Calculated properties

r2SCAN run on gallium antimonide (GaSb) [F-43m, #216], γ-line for a rigid shift of 1/2[1-10] on the (110) plane (remark: not checked against measurements) finished: unstable stacking fault energy (relaxed only along the normal) = 1294 mJ/m², fraction of the slip at the energy's maximum (relaxed only along the normal) = 0.5, greatest restoring stress (relaxed only along the normal) = 9.86 GPa
r2SCAN run on fcc Ir(100) under a thin melt-quenched Ru layer, layer of 27 atoms per nm², mean of 2 samples, 118 Å² surface cell (remark: not checked against measurements; a learned potential made the layer; so thin a layer can crystallize, which makes the result depend on the cell) finished: fraction of reflected electrons that keep their in-plane wavevector = 0.78, fraction of electrons reflected into another band = 0.22
PBE0-D3(BJ) on r2SCAN+rVV10 geometries run on glassy Al2O3, one Ne atom, passing through a ring of 6 Al and 6 O at one periodic cell's bottleneck, centred 0.68 Å from the nearest atom of the undisturbed structure, closest contact 2.17 Å between Ne of the gas and O of the glass (remark: not checked against measurements; a learned potential made the glass; bonds of the glass change) finished: barrier to permeation (highest point of the easiest path through the glass, relative to the free gas) = 3.55 eV, barrier to diffusion (highest point of the easiest path through the glass, relative to the lowest site) = 3.24 eV
rev-vdW-DF2 run on transition state for O diffusion into Al/Ir-terminated IrAl(110), O coverage 2.0 × 10¹⁴ cm⁻², lowest-energy adsorption site ↔ lowest-energy subsurface site no deeper than 2.15 Å finished: height of O above the clean surface's top atoms = -1.11 Å, distance from O to the nearest Al = 1.81 Å, distance from O to the nearest Ir = 2.24 Å, Bader charge of O = -1.38 e
r2SCAN+rVV10 run on freestanding (-111)-oriented monoclinic HfO2 (P21/c) thin film with a thickness of 6 cation layers, bare, doped with 1 N for O and 1 F for O per 44 Å² cell, dopants in the second cation layer (remark: not checked against measurements) finished: mean number of cations bound to F = 3, mean bond length of F = 2.180 Å, mean Bader charge of F = -0.79 e, mean number of cations bound to N = 4, mean bond length of N = 2.130 Å, mean Bader charge of N = -1.68 e
r2SCAN on HSE06 geometries run on wurtzite aluminum nitride [P6_3mc, #186], P at the Al position, charge -1, spin 1/2, about Cs symmetry, nucleus: Al with 4 N at 1.88 to 1.90 Å, 5.03 Å from the atom with the most spin, mean of 2 alike (remark: this charge is never the stable one) finished: quadrupole coupling eQVzz/h of ²⁷Al = 1.59 MHz, net spin on the atom (in its Voronoi cell) = 0.003 electrons
HSE06 run on cubic yttria, N at the O position, most stable configuration of each charge state (remark: the supercell may bias an open shell's anisotropy; not checked against measurements) finished: lowest principal value of the elastic dipole (positive if it expands the crystal) (charge 0) = 0.9 eV, middle principal value of the elastic dipole (positive if it expands the crystal) (charge 0) = 2.6 eV, highest principal value of the elastic dipole (positive if it expands the crystal) (charge 0) = 4.8 eV
CCSD(T)//PBE0-D3(BJ) run on gas-phase reaction SiF3(NiPr2) → SiF3(NHiPr) + propene (remark: not checked against measurements) finished: activation enthalpy at 298 K (one step) = 293.9 kJ/mol
PBEsol (partly with r2SCAN force constants) + T-matrix and Boltzmann transport run on zinc-blende indium phosphide, Ge at the P position, 1×10²⁰ cm⁻³ of defects in the -1 charge state, neglecting phonon-carrier scattering (remark: the same calculation in r2SCAN missed its lab check on dopants that give free carriers; the defect's scattering is probably a little low) finished: mean phonon-defect scattering rate from the force-constant change alone (0.5 THz) = 0.011 ns⁻¹, mean phonon-defect scattering rate from the force-constant change alone (1 THz) = 0.30 ns⁻¹, mean phonon-defect scattering rate from the force-constant change alone (1.5 THz) = 12 ns⁻¹, mean phonon-defect scattering rate from the force-constant change alone (2 THz) = 32 ns⁻¹, mean phonon-defect scattering rate from the force-constant change alone (3 THz) = 1.2 ns⁻¹
rev-vdW-DF2//r2SCAN+rVV10 run on WF6 on am-SiO2 with a surface Si-CH3 concentration of 4.1×10¹⁴ cm⁻², molecular adsorbate, areal density 0.69 nm⁻² (remark: not checked against measurements; one small patch, and a learned potential made the glass) finished: adsorption energy (negative if bound) = -0.33 eV
r2SCAN-D4/SMD//B3LYP-D4 with no outer waters run on aqueous conversion of [Ta(H2P2O7)(OH)3(H2O)] (distorted octahedral, singlet, ligand bound by 2 phosphoryl O, protonated at phosphoryl O ×2) to [Ta(H3P2O7)(OH)4(H2O)] (octahedral, singlet, ligand bound by 1 phosphoryl O, protonated at phosphoryl O ×3), balanced by liquid water; ligand, in any protonation state: pyrophosphate (remark: not checked against measurements) finished: standard Gibbs energy change at 25 °C = 20.9 kJ/mol
LAK + Boltzmann transport with a constant mean free path run on HfNi4As2 [P42/mnm], r2SCAN structure (remark: the same calculation in r2SCAN missed its lab check) finished: ordinary weak-field Hall coefficient at 295 K (negative if electron-like) (field along a) = 0.768 ×10⁻¹⁰ m³/C, ordinary weak-field Hall coefficient at 295 K (negative if electron-like) (field along c) = 0.229 ×10⁻¹⁰ m³/C, ordinary weak-field Hall coefficient at 295 K (negative if electron-like) (averaged over directions) = 0.588 ×10⁻¹⁰ m³/C
ωB97X-D3(BJ) run on gaseous HfCl3(NiPr2)⁻, doublet, anion of: trichloro(diisopropylamido)hafnium finished: largest Cl-Hf-N angle = 133 degrees
transition-state theory on HSE06-D3(BJ)//r2SCAN+rVV10 run on amorphous Si3N4 film surface with NH2 and NH site densities of 4.3 and 4.3 nm⁻², respectively, reaction HCOOH → O2CH* + H* (by O-H scission, opening one of the surface's Si-N bonds), 1.16 nm² periodic slab, gas held at 10 Pa (remark: r2SCAN+rVV10 missed its lab check on sticking probabilities; its edge-sharing tetrahedra may be unusually reactive; one patch of a glass that a learned potential made; the product can fall back, so it assumes a further step that takes 1 s; the saddle may be that of another motion; the slab has a lower form; with estimated vibrations) finished: log10 of the net rate per site in s⁻¹, ignoring competing reactions (150 °C) = -3.7, log10 of the net rate per site in s⁻¹, ignoring competing reactions (250 °C) = -5.5, log10 of the net rate per site in s⁻¹, ignoring competing reactions (350 °C) = -6.7, log10 of the net rate per site in s⁻¹, ignoring competing reactions (450 °C) = -7.6
HSE06 on r2SCAN geometries run on amorphous InGaZnO4 cooled from the melt at 3 K/ps, O atom (bonded to 2 In and 1 Zn at 2.00 to 2.20 Å), pristine structure from quench run 4 (remark: such values missed their lab check; a learned potential made the glass) finished: quadrupole coupling C_Q of ¹⁷O = 6.19 MHz
PBEsol on HSE06 geometries run on 4H-silicon carbide, As–vacancy defect pair (As_Si–Vac_Si), 4H polytype, charge -1, spin 1, on the quasi-cubic site of Si and the quasi-cubic site of Si, about C1 symmetry, nucleus: As with 4 C at 1.82 to 1.95 Å, part of the defect, 4.88 Å from the atom with the most spin (remark: the isotropic part lacks core polarization; in a test radical the isotropic part was over 25% off the all-electron value) finished: isotropic ⁷⁵As hyperfine coupling a = -0.46 MHz, axial ⁷⁵As hyperfine coupling b (A∥ = a + 2b) = 0.38 MHz
LDA on r2SCAN+rVV10 geometries run on a free-standing (100) film of 12 cation layers cut from rock salt (Fm-3m) MgO, bare (remark: not checked against measurements) finished: surface energy (mean of both faces) = 1.19 J/m2, energy relative to the bulk rock salt (Fm-3m) phase = 108.9 meV per cation, magnitude of the difference between its faces' vacuum levels = 0.00 eV
r2SCAN + transition-state theory with r2SCAN vibrations run on lutetium monosilicide (LuSi) [Cmcm, #63], at stoichiometry (remark: this method missed its lab check on diffusion in compounds; a lower path may exist) finished: Arrhenius activation energy at 300 °C of the net-transport (not tracer) diffusivity of whole formula units (along b) = 5.08 eV, log10 of the net-transport (not tracer) diffusivity of whole formula units in cm²/s at 100 °C (along b) = -67.7, log10 of the net-transport (not tracer) diffusivity of whole formula units in cm²/s at 300 °C (along b) = -43.7, log10 of the net-transport (not tracer) diffusivity of whole formula units in cm²/s at 400 °C (along b) = -37.1, prefactor of the net-transport (not tracer) diffusivity of whole formula units (along b) = 8 cm²/s, activation volume of the net-transport (not tracer) diffusivity of whole formula units (along b) = 1.51 atomic volumes
ωB97M-V run on gas-phase reaction SeMe2 + NH3 → SeMe(NH2) + CH4 (remark: not checked against measurements; the program warned about an electronic state; the barrier from the reactants' complex may be much higher) finished: activation enthalpy at 298 K (one step, from separated reactants) = 366.7 kJ/mol, Gibbs energy of activation at 298 K and 1 bar (one step, from separated reactants) = 407 kJ/mol, Gibbs energy of activation at 500 K and 1 bar (one step, from separated reactants) = 435 kJ/mol, Gibbs energy of activation at 700 K and 1 bar (one step, from separated reactants) = 461 kJ/mol, activation entropy at 298 K and 1 bar (one step, from separated reactants) = -135 J/(mol K)
RPBE run on Σ13 (31-40) twin boundary in WC-type TaN (remark: not checked against measurements; a lower structure may exist) finished: grain boundary energy = 1.715 J/m²
ωB97X-D3(BJ) run on gaseous MoO2ClI⁻, doublet, anion of: chloroiododioxomolybdenum finished: O-Mo-O angle = 117 degrees
harmonic transition-state theory on optB88-vdW//rev-vdW-DF2 run on Mo(NH2)(OH)* rearrangement to Mo(H2O)(NH)* over Mo/N-terminated β-Mo2N(001) (remark: the same calculation in rev-vdW-DF2 missed its lab check on barriers; the program warned about an electronic state) finished: log10 of the forward rate constant in s⁻¹ (200 °C) = -7.7, log10 of the forward rate constant in s⁻¹ (300 °C) = -3.9, log10 of the forward rate constant in s⁻¹ (400 °C) = -1.3
scalar-relativistic CCSD(T) run on isolated neutral Cs–Ir atom pair, lowest-energy state found, zero impact parameter, as a function of c.m. collision energy (remark: not checked against measurements; less sure, as one determinant describes the pair poorly) finished: distance of closest approach (at 1000 eV) = 0.771 Å, distance of closest approach (at 3000 eV) = 0.568 Å
r2SCAN+rVV10 run on isolated slab with 5 metal-atom layers built from bulk ferroelectric Pca21 ZrO2 in the (111) orientation, c as the polar axis, negative surface decorated with H⁺ and positive surface with OH⁻, 1 of each per 1×2 cell of area 92 Å² (remark: not checked against measurements; includes the effect of the field from its faces' net charge) finished: excess energy per surface area (mean of both faces, relative to the crystal and free H2O at 0 K) = 1.354 J/m², energy relative to the bulk monoclinic (P21/c) phase and free H2O at 0 K = 421.5 meV per cation, energy change from the bare film (per pair of charges put on the faces, taking up H2O, negative if favorable) = -2.684 eV
r2SCAN+rVV10 run on porous low-k organosilicate glass (SiCOH) with two methyl groups per three Si atoms (simulated as Si27C18O45H54), reaction Si-CH3 + NH3 → Si-NH2 + CH4 of one molecule with one Si-CH3 bond, at one 1.84 Å bond picked for a low transition state and for a low product, with the attacked Si bonded to 3 O and 1 C, and the leaving C to 3 H and 1 Si at angles of 111°, 111° and 111° to the bond, in the product (remark: the glass is a bond-switching model) finished: Bader charge of the attacked Si = 3.22 e, Bader charge of the molecule's N = -1.64 e
r2SCAN on r2SCAN+rVV10 geometries run on uncovered (111) face of CoSi2 with a terminal silicon–cobalt–silicon trilayer, Si atom (in ClHSi; bonded to H and Cl, and to Co and Si of the surface) of reacted SiH2Cl2 (split into ClH2Si (on Co and Si) and Cl (on Co and Si)), adsorbed at an areal density of 0.91/nm² (remark: other products may be lower) finished: Bader charge of Si (ground state) = 1.84 e, Bader charge of Si (with the core hole, counting its charge) = 0.90 e, adsorbate's gain of Bader electrons with the core hole (which overstates the charge transfer) = 1.38
HSE06 run on bixbyite indium(III) oxide, Al at the In position, at the In site with 6 O neighbors (average distance 2.19 Å), spin moment 1 μB in the +1 charge state and 0 μB in the 0 charge state, with the 0 charge state in a metastable structure (remark: such energies were too low in their lab check) finished: vertical emission energy if radiative (electron capture at charge +1) = 0.47 eV
ωB97M-V/SMD//B3LYP-D4 run on aqueous cleavage of the B-O bond of B(OH)2-OSi(OH)3 (a cluster model of borosilicate glass) by HO2⁻ (keeping its O-O bond), plus 3 explicit H2O, etchant conc. 1 M, proceeding associatively (remark: this method missed its lab check) finished: Gibbs energy barrier at 25 °C (largest rise from the reactants or any minimum reached first) = 49.6 kJ/mol, log10 of the Eyring rate per bond in s⁻¹ (25 °C, 1 mol/L of etchant) = 4.1
LAK on r2SCAN geometries run on InN [P63mc], basal 90° Shockley partial, Burgers vector 1/3⟨1-100⟩, line along ⟨11-20⟩, glide plane (0001), lowest core structure found, dipole array with cores 12 Å apart (remark: not checked against measurements; the cell has little or no gap, so it may not be converged; a split core, whose energy depends on the cell) finished: line energy (core, elastic and stacking fault parts, mean of the In and N cores) = 0.791 eV/Å
harmonic transition-state theory on r2SCAN+rVV10//rev-vdW-DF2 run on C2H2* dissociation to 2 CH* on the Rh(111) surface covered with 3.0 CHC per nm², surface cell area 1.01 nm² (remark: the same calculation in rev-vdW-DF2 missed its lab check on clean surfaces' barriers; any barrier to entering the layer is left out; the slab's lower magnetic state isn't used) finished: log10 of the reaction probability per collision from the gas (300 °C, if the layer doesn't block it) = 0.0
optB88-vdW//rev-vdW-DF2 run on surface decomposition of CHOH* to COH* + H* on the Si termination of NiSi2(111) (remark: the same calculation in rev-vdW-DF2 missed its lab check) finished: activation barrier from the adsorbed reactant = 1.45 eV
optB88-vdW//r2SCAN+rVV10 run on clean (110) surface of molybdenum, reaction [C4H9S]* + InMe3 → Me* + [C4H9S]InMe2 (InMe3 = trimethylindium) at a full inhibitor layer of butanethiol (bound by BuSH → C4H9S* + ½ H2; 5.9 per nm²), 1.54 nm² supercell (remark: not checked against measurements; from a constrained structure, not a true saddle; the top may be a constrained point on the way into the layer) finished: transition-state energy (relative to the separated reactants) = 2.68 eV